DFT results

formula, case, theory, Bader charge of Lu (ground state) [e]
monoclinic HfO₂, "Lu_Hf–Fᵢ complex, charge -2, atom: Lu with 7 O at 2.17 to 2.41 Å and 1 F at 2.44 Å, part of the defect", r2SCAN, 2.22